DFT results

ωB97X-D3(BJ) predicts that gaseous AuMe(N2)⁻ (doublet, anion of: (dinitrogen)(methyl)gold) has an E_ZPE of 1.123 eV, a harmonic wavenumber of the lowest-frequency vibration of 51 cm⁻¹ and a highest harmonic frequency ω_max of 3063 cm⁻¹.

CCSD(T)//ωB97X-D3(BJ) predicts that dissociative electron attachment to gas-phase CF3CF=CH2 forming CH2CFCF2⁻ + F (parent molecule: 2,3,3,3-tetrafluoropropene) (remark: not checked against measurements) has a 0 K thermochemical limit for the reaction of 3.86 eV.

hybrid DFT (HSE06) gives the C-C pair (C_N–C_N) in beta-Si3N4 (charge -1, spin 1/2, on the N site with 3 Si at a mean 1.73 Å and the N site with 3 Si at a mean 1.73 Å, about C3h symmetry, nucleus: N with 3 Si at 1.70 to 1.74 Å, 2.89 Å from the atom with the most spin, mean of 3 alike) (remark: this charge is never the stable one) a p-orbital spin population in the atom's PAW sphere of 0.002 electrons.

HSE06 on r2SCAN geometries predicts that an O atom (bonded to 1 In, 1 Ga and 1 Zn; 3.14 Å from the defect) at interstitial H (charge +1; as a hydroxyl; nearest metals Ga at 2.3 Å, In at 2.7 Å, In at 2.8 Å, Ga at 2.8 Å and In at 3.0 Å) in am-InGaZnO4 (remark: such values missed their lab check; a learned potential made the glass) has a NQCC C_Q for ¹⁷O of 4.64 MHz.

rev-vdW-DF2 gives an ordered monolayer of the aminosilane C10H17NSi (O-H* + R-SiMe2(NMe2) → O-SiMe2R* + HNMe2, R = phenyl) on hydroxylated α-quartz SiO2(0001) (9.7 geminal silanols/nm²) (3.25 molecules per nm², 2 per cell) (remark: not checked against measurements; includes a rearrangement of the surface) a reaction energy per molecule relative to the uncoated surface and gas-phase molecules (negative = favorable) of -0.18 eV and an area-normalized reaction energy with respect to the uncoated substrate and the vapor (negative values favorable) of -0.6 eV/nm².

scalar-relativistic r2SCAN predicts that an isolated system of one neutral lithium atom and one neutral vanadium atom (lowest electronic state found, spin-unrestricted) has an excess of α over β electrons at an interatomic distance of 0.7 Å of 0.00, an excess of α over β electrons at an interatomic distance of 0.8 Å of 0.00, an excess of α over β electrons at an interatomic distance of 0.9 Å of 0.00, an excess of α over β electrons at an interatomic distance of 1 Å of 0.00, an excess of α over β electrons at an interatomic distance of 1.1 Å of 2 and an excess of α over β electrons at an interatomic distance of 1.2 Å of 4.

DFT (r2SCAN) gives the C-Ge pair (C_N–Ge_Al) in wurtzite AlN (space group P63mc) (charge +1, Cs symmetry, atom: the defect's C, with 1 Ge and 3 Al as neighbours) an Einstein frequency along the stiffest axis (all other atoms fixed) of 760 cm⁻¹, an Einstein wavenumber along the intermediate principal axis (all other atoms fixed) of 610 cm⁻¹ and a single-atom vibrational frequency in the softest direction with all other atoms frozen of 537 cm⁻¹.

r2SCAN+rVV10 gives a parallel bilayer of H-WTe2 on H-MoTe2 with its upper layer shifted 7/12 of the cell's long diagonal from AbA AbA stacking (sites lettered from the bottom, anions in capitals, strained to a common lattice, AbA BcB is at 1/3) (remark: not checked against measurements) a ΔE_tot w.r.t. AbA BcB stacking of 8.75 meV per unit cell, an interlayer spacing d (between the facing atomic planes) of 3.650 Å and an electrostatic potential offset between vacuum plateaus (top minus bottom) of 66.2 mV.